Calculated properties

formula & space group & method & magnetisation [T] & spin polarisation at Fermi level [%] \\
\hline
La3Ga2 & C2/c & r2SCAN & 0.048 & -1 \\